Computed values

Calculations on neutral Ru on the Co site (Ru_Co) (next to 8 Al, 4 Co and 2 Ru) in RuCoAl2 in Pmm2 (24-atom cell) with OFR2 yield a density of states within about 0.4 eV of the Fermi energy of 0.606 states/eV per atom.